First-principles data

crystal & functional & remark & common logarithm of the tunnelling current at the onset of breakdown [A/cm²] \\
\hline
32 µm thick 3C-C layer with a doping concentration of 2 × 10¹⁵ cm⁻³ & Quantum ESPRESSO (PBE) & an upper limit & -20 \\